First-principles data

BC8 silicon, (111) in-plane biaxial strain of +1% by MS1 => energy relative to the unstrained cell 2.444 meV/atom, mean in-plane stress, positive in tension 2.135 GPa
SnBi2Se2Te2 (R3m), (0001) in-plane biaxial strain of -1.6% by rVV10 => energy relative to the unstrained cell 3.464 meV/atom, mean in-plane stress, positive in tension -1.077 GPa
sodium metaborate (Cmc21), under uniaxial strain of -3% in the [010] direction by GGA-PBEsol => energy relative to the unstrained cell 1.859 meV/atom, uniaxial stress, positive in tension -1.421 GPa
Na2LiRhH6 (P-3m1), +1.6% biaxial strain parallel to (0001), zero out-of-plane strain by GGA-PBEsol => energy relative to the unstrained cell 1.014 meV/atom, mean in-plane stress, positive in tension 0.912 GPa
NaAl2S3I (Cm), (001) in-plane biaxial strain of -1.5% by mBEEF (remark: doubtful: the cell may not be fully relaxed) => energy relative to the unstrained cell 3.112 meV/atom, mean in-plane stress, positive in tension -0.939 GPa
greenockite (cadmium sulfide), under uniaxial strain of -1% in the [11-20] direction by vdW-DF-C09 => energy relative to the unstrained cell 0.291 meV/atom, uniaxial stress, positive in tension -0.405 GPa
K2Li2SeTe (P4mm), under uniaxial strain of -1.2% in the [110] direction by DFT-LDA => energy relative to the unstrained cell 0.529 meV/atom, uniaxial stress, positive in tension -0.574 GPa
ordered In0.5Al0.5N (R-3m), (0001) in-plane biaxial strain of +2.4% by PET-OMAD-S+D3(BJ) (machine-learned potential) => energy relative to the unstrained cell 19.40 meV/atom, mean in-plane stress, positive in tension 11.71 GPa
Hg2GeTe4 (I-4), +1.12% shear strain between [001] and [100] by GGA-PBEsol => energy relative to the unstrained cell 0.222 meV/atom, shear stress 0.203 GPa
RbCaH2F (P4/mmm), under uniaxial strain of +1.6% in the [100] direction by r²SCAN+D4 => energy relative to the unstrained cell 0.776 meV/atom, uniaxial stress, positive in tension 0.853 GPa
B20 CoSi (P213), -1.5% uniaxial strain along [111] by HISS => energy relative to the unstrained cell 2.487 meV/atom, uniaxial stress, positive in tension -5.513 GPa
MgHgZnCdTe4 (Cm), (010) in-plane biaxial strain of -1% by r²SCAN => energy relative to the unstrained cell 1.370 meV/atom, mean in-plane stress, positive in tension -0.659 GPa